compound & symmetry & case & method & remark & result \\
\hline
Ru$_{3}$V$_{2}$Zr & P4/mmm, #123 & - & DFT-PBEsol & - & average DOS within approximately ±0.2 eV of the Fermi level 0.945 states/eV per atom \\
(11$\bar{2}$0)-oriented PdPt$_{2}$Ge$_{4}$ surface & R$\bar{3}$m, #166 & 4.0-Å-thick slab & AM05 & - & average DOS within approximately ±0.2 eV of the Fermi level 0.590 states/eV per atom \\
InAu2SbBi2 & R3m & (11-20) surface, 9.4 Å film & DFT (LDA) & doubtful & average DOS within approximately ±0.2 eV of the Fermi level 0.502 states/eV per atom \\
(10$\bar{1}$1)-oriented Cu$_{6}$Pt surface & R$\bar{3}$m, #166 & 3.5-Å-thick slab & DFT-r2SCAN & doubtful & average DOS within approximately ±0.2 eV of the Fermi level 0.264 states/eV per atom \\
triclinic CuWO4 & P-1 & (110) surface, 6.9 Å film & DFT (LDA) & not the ground state & average DOS within approximately ±0.2 eV of the Fermi level 0.574 states/eV per atom; max. atomic spin moment m$_{s}$ 0.003 μ_B \\
BaNiZnAs2 & I-4m2 & (100) surface, 8.2 Å film & vdW-DF & - & average DOS within approximately ±0.2 eV of the Fermi level 0.517 states/eV per atom \\
AuO & C2/c, #15 & - & DFT-PBEsol & - & average DOS within approximately ±0.2 eV of the Fermi level 0.255 states/eV per atom \\
AlCu$_{8}$ & - & (100) surface slab, ≈8-Å-thick layer, film plane {110} in the underlying cubic frame, outermost Cu exchanged for Co & DFT-HSE06 & - & average DOS within approximately ±0.2 eV of the Fermi level 0.255 states/eV per atom; spin polarization P close to the Fermi level -7.70 %; max. atomic spin moment m$_{s}$ 1.987 μ_B \\
(100)-oriented In$_{2}$Ag$_{2}$Ba surface & P4/nmm, #129 & 7.2-Å-thick slab & DFT-HSE06 & - & average DOS within approximately ±0.2 eV of the Fermi level 0.589 states/eV per atom \\
InAg$_{2}$ & - & (101) surface slab, ≈8-Å-thick layer, film plane {610} in the underlying cubic frame, outermost In exchanged for Au & DFT-HSE06 & - & average DOS within approximately ±0.2 eV of the Fermi level 0.272 states/eV per atom \\
Ru5Pt4 & I4/mmm & (001) surface, 3.8 Å film & DFT-HSE06 & - & average DOS within approximately ±0.2 eV of the Fermi level 0.874 states/eV per atom \\
(010)-oriented Ni$_{2}$CoMoSi$_{5}$ surface & Imm2, #44 & 7.6-Å-thick slab & DFT-HSE06 & - & average DOS within approximately ±0.2 eV of the Fermi level 0.271 states/eV per atom \\
Al$_{2}$Y$_{4}$La & - & (11$\bar{2}$0) surface slab, ~8 Å thick, indexed on the ordered crystal's axes & DFT-HSE06 & - & average DOS within approximately ±0.2 eV of the Fermi level 0.906 states/eV per atom \\
(110)-oriented AuMoV$_{2}$ surface & P4/mmm, #123 & 11.0-Å-thick slab & r2SCAN+D3(BJ)+SOC & - & average DOS within approximately ±0.2 eV of the Fermi level 1.037 states/eV per atom \\
(110)-oriented Mo$_{2}$WTa$_{3}$ surface & P4/mmm, #123 & 6.8-Å-thick slab & r2SCAN+rVV10 & - & average DOS within approximately ±0.2 eV of the Fermi level 0.986 states/eV per atom \\
(001)-oriented HfGe surface & Fm$\bar{3}$m, #225 & 10.7-Å-thick slab & WC & - & average DOS within approximately ±0.2 eV of the Fermi level 0.235 states/eV per atom \\
Zr$_{3}$C$_{2}$N & - & (10$\bar{1}$0) surface slab, ≈8-Å-thick layer, film plane {211} in the underlying cubic frame, outermost C exchanged for B & DFT-PBEsol & - & average DOS within approximately ±0.2 eV of the Fermi level 0.546 states/eV per atom \\
RhMn$_{4}$Ta$_{5}$ & P4/mmm, #123 & - & DFT-PBEsol & - & average DOS within approximately ±0.2 eV of the Fermi level 0.607 states/eV per atom; modulus of rigidity (Hill average) 92.29 GPa; Young's modulus (Voigt–Reuss–Hill average) 247.3 GPa; C$_{11}$ 446.3 GPa; C$_{12}$ 129.2 GPa; C$_{13}$ 199.3 GPa \\
Nb$_{2}$PdS$_{6}$ & C2/m, #12 & two-dimensional crystal, 2L & optB88-vdW & - & average DOS within approximately ±0.2 eV of the Fermi level 0.166 states/eV per atom \\
(11$\bar{2}$0)-oriented Zr$_{2}$S surface & P$\bar{3}$m1, #164 & 10.6-Å-thick slab & HISS & - & average DOS within approximately ±0.2 eV of the Fermi level 0.426 states/eV per atom \\
Mg3Au2Zn4 & C2/m & (010) surface, 4.3 Å film & DFT-PBEsol & - & average DOS within approximately ±0.2 eV of the Fermi level 0.484 states/eV per atom \\
(110)-oriented SnPd$_{5}$ surface & C2/m, #12 & 10.8-Å-thick slab & MS1 & - & average DOS within approximately ±0.2 eV of the Fermi level 0.788 states/eV per atom \\
MnAl2Ge & - & (001) film, about 8 Å thick (on the ordered crystal's own axes), with In for the outermost Al & DFT-r2SCAN & - & average DOS within approximately ±0.2 eV of the Fermi level 0.472 states/eV per atom; spin polarization P close to the Fermi level -32.69 %; max. atomic spin moment m$_{s}$ 3.341 μ_B \\
(110)-oriented ZnRhSb surface & F$\bar{4}$3m, #216 & 8.6-Å-thick slab & r2SCAN+D3(BJ) & - & average DOS within approximately ±0.2 eV of the Fermi level 0.563 states/eV per atom \\